formula; space group; theory; result
La6O12Rh; R-3; r2SCAN; "rms displacement at 298 K (La, c) 0.073 Å; rms displacement at 298 K (La, perpendicular to c) 0.075 Å; rms displacement at 298 K (Rh, c) 0.061 Å; rms displacement at 298 K (Rh, perpendicular to c) 0.063 Å; rms displacement at 298 K (O, c) 0.088 Å; rms displacement at 298 K (O, perpendicular to c) 0.092 Å"
RhSSb; Pca21; r2SCAN; "rms displacement at 298 K (Rh, a) 0.058 Å; rms displacement at 298 K (Rh, b) 0.057 Å; rms displacement at 298 K (Rh, c) 0.059 Å; rms displacement at 298 K (Sb, a) 0.061 Å; rms displacement at 298 K (Sb, b) 0.062 Å; rms displacement at 298 K (Sb, c) 0.061 Å"
AgTbTe2; P-421m; r2SCAN+rVV10; "rms displacement at 298 K (Ag, c) 0.162 Å; rms displacement at 298 K (Ag, perpendicular to c) 0.158 Å; rms displacement at 298 K (Tb, c) 0.107 Å; rms displacement at 298 K (Tb, perpendicular to c) 0.108 Å; rms displacement at 298 K (Te, c) 0.109 Å; rms displacement at 298 K (Te, perpendicular to c) 0.110 Å"
K2MnO7V2; P-421m; r2SCAN+U; "rms displacement at 298 K (K, c) 0.141 Å; rms displacement at 298 K (K, perpendicular to c) 0.163 Å; rms displacement at 298 K (Mn, c) 0.146 Å; rms displacement at 298 K (Mn, perpendicular to c) 0.104 Å; rms displacement at 298 K (V, c) 0.111 Å; rms displacement at 298 K (V, perpendicular to c) 0.103 Å"
Ca2N3W; P-1; r2SCAN; "rms displacement at 298 K (N, a) 0.110 Å; rms displacement at 298 K (N, b) 0.096 Å; rms displacement at 298 K (N, c) 0.105 Å"
AgBaScSe3; P21/m; r2SCAN+rVV10; "rms displacement at 298 K (Ag, a) 0.151 Å; rms displacement at 298 K (Ag, b) 0.124 Å; rms displacement at 298 K (Ag, c) 0.115 Å; rms displacement at 298 K (Ba, a) 0.110 Å; rms displacement at 298 K (Ba, b) 0.089 Å; rms displacement at 298 K (Ba, c) 0.110 Å"
Na3Co2SbO6; C2/m; r2SCAN+U; "rms displacement at 298 K (Na, a) 0.099 Å; rms displacement at 298 K (Na, b) 0.095 Å; rms displacement at 298 K (Na, c) 0.092 Å; rms displacement at 298 K (Co, a) 0.065 Å; rms displacement at 298 K (Co, b) 0.064 Å; rms displacement at 298 K (Co, c) 0.079 Å"
MnGaB; Cmmm; r2SCAN; "rms displacement at 298 K (Mn, a) 0.061 Å; rms displacement at 298 K (Mn, b) 0.064 Å; rms displacement at 298 K (Mn, c) 0.061 Å; rms displacement at 298 K (Ga, a) 0.093 Å; rms displacement at 298 K (Ga, b) 0.068 Å; rms displacement at 298 K (Ga, c) 0.096 Å"
La2O7ScTa; Imma; r2SCAN; "rms displacement at 298 K (Ta, a) 0.056 Å; rms displacement at 298 K (Ta, b) 0.063 Å; rms displacement at 298 K (Ta, c) 0.057 Å; rms displacement at 298 K (O, a) 0.081 Å; rms displacement at 298 K (O, b) 0.080 Å; rms displacement at 298 K (O, c) 0.080 Å"
BiCaLaO6Sr; Pc; r2SCAN; "rms displacement at 298 K (Sr, a) 0.088 Å; rms displacement at 298 K (Sr, b) 0.084 Å; rms displacement at 298 K (Sr, c) 0.093 Å; rms displacement at 298 K (Ca, a) 0.075 Å; rms displacement at 298 K (Ca, b) 0.073 Å; rms displacement at 298 K (Ca, c) 0.077 Å"
Ga2S2Se; Cc; r2SCAN; "rms displacement at 298 K (S, a) 0.113 Å; rms displacement at 298 K (S, b) 0.113 Å; rms displacement at 298 K (S, c) 0.126 Å"
BIN2Sr2; P21/m; r2SCAN; "rms displacement at 298 K (Sr, a) 0.121 Å; rms displacement at 298 K (Sr, b) 0.104 Å; rms displacement at 298 K (Sr, c) 0.118 Å; rms displacement at 298 K (B, a) 0.115 Å; rms displacement at 298 K (B, b) 0.103 Å; rms displacement at 298 K (B, c) 0.110 Å"
O12SbSc6; R-3; r2SCAN; "rms displacement at 298 K (Sc, c) 0.075 Å; rms displacement at 298 K (Sc, perpendicular to c) 0.080 Å; rms displacement at 298 K (Sb, c) 0.057 Å; rms displacement at 298 K (Sb, perpendicular to c) 0.055 Å; rms displacement at 298 K (O, c) 0.080 Å; rms displacement at 298 K (O, perpendicular to c) 0.086 Å"
Al5LaNi2; Immm; r2SCAN; "rms displacement at 298 K (La, a) 0.071 Å; rms displacement at 298 K (La, b) 0.089 Å; rms displacement at 298 K (La, c) 0.080 Å; rms displacement at 298 K (Ni, a) 0.072 Å; rms displacement at 298 K (Ni, b) 0.070 Å; rms displacement at 298 K (Ni, c) 0.072 Å"
Nb3Si2; P4/mbm; r2SCAN; "rms displacement at 298 K (Nb, c) 0.058 Å; rms displacement at 298 K (Nb, perpendicular to c) 0.060 Å; rms displacement at 298 K (Si, c) 0.062 Å; rms displacement at 298 K (Si, perpendicular to c) 0.059 Å"
LiNdO12P4; C2/c; r2SCAN; "rms displacement at 298 K (P, a) 0.078 Å; rms displacement at 298 K (P, b) 0.077 Å; rms displacement at 298 K (P, c) 0.082 Å; rms displacement at 298 K (O, a) 0.104 Å; rms displacement at 298 K (O, b) 0.100 Å; rms displacement at 298 K (O, c) 0.103 Å"